Calculated properties

r²SCAN+SOC gives BaBr$_{2}$·H$_{2}$O (Pnma, #62) a spin-orbit-induced spin splitting in the valence band of 0.00 meV, a coefficient α of the SOC-induced valence-band spin splitting of 0.00 eV Å, a spin-orbit-induced spin splitting in the conduction band of 0.00 meV and a spin-splitting parameter α of the conduction band of 0.00 eV Å.
r²SCAN+SOC predicts that Cs$_{2}$(SH)I (P2$_{1}$/m, #11) has a spin-orbit-induced spin splitting in the valence band of 0.00 meV, a coefficient α of the SOC-induced valence-band spin splitting of 0.00 eV Å, a spin-orbit-induced spin splitting in the conduction band of 0.00 meV and a spin-splitting parameter α of the conduction band of 0.00 eV Å.
r²SCAN+SOC predicts that C$_{16}$H$_{26}$Cl$_{4}$N$_{2}$O$_{8}$Pt (P$\bar{1}$, #2) has a spin-orbit-induced spin splitting in the valence band of 0.00 meV, a coefficient α of the SOC-induced valence-band spin splitting of 0.00 eV Å, a spin-orbit-induced spin splitting in the conduction band of 0.00 meV and a spin-splitting parameter α of the conduction band of 0.00 eV Å.
r²SCAN+SOC predicts that C7H13CoN12 (P-1) has a spin-orbit-induced spin splitting in the valence band of 0.00 meV, a coefficient α of the SOC-induced valence-band spin splitting of 0.00 eV Å, a spin-orbit-induced spin splitting in the conduction band of 0.00 meV and a spin-splitting parameter α of the conduction band of 0.00 eV Å.
r²SCAN+SOC gives Tl$_{2}$HfBr$_{2}$Cl$_{4}$ (C2/m, #12) a spin-orbit-induced spin splitting in the valence band of 0.00 meV, a coefficient α of the SOC-induced valence-band spin splitting of 0.00 eV Å, a spin-orbit split-off energy of the conduction band of 0.16 eV, a spin-orbit-induced spin splitting in the conduction band of 0.00 meV and a spin-splitting parameter α of the conduction band of 0.00 eV Å.
r²SCAN+SOC predicts that Fr$_{2}$Rb$_{3}$AtO$_{6}$ (C2/m, #12) has a spin-orbit-induced spin splitting in the valence band of 0.00 meV, a coefficient α of the SOC-induced valence-band spin splitting of 0.00 eV Å, a spin-orbit-induced spin splitting in the conduction band of 0.00 meV and a spin-splitting parameter α of the conduction band of 0.00 eV Å.
r²SCAN+SOC predicts that AgZnF$_{5}$ (C2/c, #15) has a spin-orbit-induced spin splitting in the valence band of 0.00 meV, a coefficient α of the SOC-induced valence-band spin splitting of 0.00 eV Å, a spin-orbit-induced spin splitting in the conduction band of 0.00 meV and a spin-splitting parameter α of the conduction band of 0.00 eV Å.
r²SCAN+SOC predicts that CdUTiO$_{6}$ (P$\bar{3}$1c, #163) has a spin-orbit-induced spin splitting in the valence band of 0.00 meV, a coefficient α of the SOC-induced valence-band spin splitting of 0.00 eV Å, a spin-orbit-induced spin splitting in the conduction band of 0.00 meV and a spin-splitting parameter α of the conduction band of 0.00 eV Å.
r²SCAN+SOC predicts that Hf$_{2}$N$_{2}$Se (Immm, #71) has a spin-orbit-induced spin splitting in the valence band of 0.00 meV, a coefficient α of the SOC-induced valence-band spin splitting of 0.00 eV Å, a spin-orbit-induced spin splitting in the conduction band of 0.00 meV and a spin-splitting parameter α of the conduction band of 0.00 eV Å.
r²SCAN+SOC gives CsRbAuCl (R3m, #160) a spin-orbit-induced spin splitting in the valence band of 28 meV and a spin-orbit-induced spin splitting in the conduction band of 0.00 meV.
r²SCAN+SOC gives Sr$_{2}$ZnO$_{3}$ (Immm, #71) a spin-orbit-induced spin splitting in the valence band of 0.00 meV, a coefficient α of the SOC-induced valence-band spin splitting of 0.00 eV Å, a spin-orbit-induced spin splitting in the conduction band of 0.00 meV and a spin-splitting parameter α of the conduction band of 0.00 eV Å.
r²SCAN+SOC predicts that Na$_{2}$InAcF$_{8}$ (P2/m, #10) has a spin-orbit-induced spin splitting in the valence band of 0.00 meV, a coefficient α of the SOC-induced valence-band spin splitting of 0.00 eV Å, a spin-orbit-induced spin splitting in the conduction band of 0.00 meV and a spin-splitting parameter α of the conduction band of 0.00 eV Å.
r²SCAN+SOC gives HNO3 (P21/c) a spin-orbit-induced spin splitting in the valence band of 0.00 meV, a coefficient α of the SOC-induced valence-band spin splitting of 0.00 eV Å, a spin-orbit-induced spin splitting in the conduction band of 0.00 meV and a spin-splitting parameter α of the conduction band of 0.00 eV Å.
r²SCAN+SOC gives Rb$_{2}$CdAsH (P2$_{1}$/m, #11) a spin-orbit-induced spin splitting in the valence band of 0.00 meV, a coefficient α of the SOC-induced valence-band spin splitting of 0.00 eV Å, a spin-orbit-induced spin splitting in the conduction band of 0.00 meV and a spin-splitting parameter α of the conduction band of 0.00 eV Å.
r²SCAN+SOC gives C14H17ClO3S (P21) a spin-orbit-induced spin splitting in the valence band of 0.00 meV and a spin-orbit-induced spin splitting in the conduction band of 0.00 meV.
r²SCAN+SOC gives Rb$_{2}$Tl$_{3}$Br$_{5}$ (C2/m, #12) a spin-orbit-induced spin splitting in the valence band of 0.00 meV, a coefficient α of the SOC-induced valence-band spin splitting of 0.00 eV Å, a spin-orbit-induced spin splitting in the conduction band of 0.00 meV and a spin-splitting parameter α of the conduction band of 0.00 eV Å.
r²SCAN+SOC gives ZnTeO4 (P2/c) a spin-orbit-induced spin splitting in the valence band of 0.00 meV, a coefficient α of the SOC-induced valence-band spin splitting of 0.00 eV Å, a spin-orbit-induced spin splitting in the conduction band of 0.00 meV and a spin-splitting parameter α of the conduction band of 0.00 eV Å.
r²SCAN+SOC predicts that Ca$_{3}$GeN$_{3}$ (R$\bar{3}$, #148) has a spin-orbit-induced spin splitting in the valence band of 0.00 meV, a coefficient α of the SOC-induced valence-band spin splitting of 0.00 eV Å, a spin-orbit-induced spin splitting in the conduction band of 0.00 meV and a spin-splitting parameter α of the conduction band of 0.00 eV Å.
r²SCAN+SOC gives BaY$_{2}$TiN$_{4}$ (Cmcm, #63) a spin-orbit-induced spin splitting in the valence band of 0.00 meV, a coefficient α of the SOC-induced valence-band spin splitting of 0.00 eV Å, a spin-orbit-induced spin splitting in the conduction band of 0.00 meV and a spin-splitting parameter α of the conduction band of 0.00 eV Å.
r²SCAN+SOC predicts that YWN$_{3}$ (P2$_{1}$/m, #11) has a spin-orbit-induced spin splitting in the valence band of 0.00 meV, a coefficient α of the SOC-induced valence-band spin splitting of 0.00 eV Å, a spin-orbit-induced spin splitting in the conduction band of 0.00 meV and a spin-splitting parameter α of the conduction band of 0.00 eV Å.
r²SCAN+SOC predicts that NaAg$_{2}$Be$_{2}$F$_{7}$ (R32, #155) has a spin-orbit-induced spin splitting in the valence band of 40 meV, a coefficient α of the SOC-induced valence-band spin splitting of 0.16 eV Å and a spin-orbit-induced spin splitting in the conduction band of 0.00 meV.
r²SCAN+SOC predicts that C$_{8}$H$_{6}$Cl$_{2}$LiN$_{2}$O$_{5}$ (P$\bar{1}$, #2) has a spin-orbit-induced spin splitting in the valence band of 0.00 meV, a coefficient α of the SOC-induced valence-band spin splitting of 0.00 eV Å, a spin-orbit-induced spin splitting in the conduction band of 0.00 meV and a spin-splitting parameter α of the conduction band of 0.00 eV Å.
r²SCAN+SOC gives Tl$_{2}$CS$_{3}$ (C2/c, #15) a spin-orbit-induced spin splitting in the valence band of 0.00 meV, a coefficient α of the SOC-induced valence-band spin splitting of 0.00 eV Å, a spin-orbit-induced spin splitting in the conduction band of 0.00 meV and a spin-splitting parameter α of the conduction band of 0.00 eV Å.
r²SCAN+SOC gives C$_{12}$H$_{14}$N$_{10}$O (P$\bar{1}$, #2) a spin-orbit-induced spin splitting in the valence band of 0.00 meV, a coefficient α of the SOC-induced valence-band spin splitting of 0.00 eV Å, a spin-orbit-induced spin splitting in the conduction band of 0.00 meV and a spin-splitting parameter α of the conduction band of 0.00 eV Å.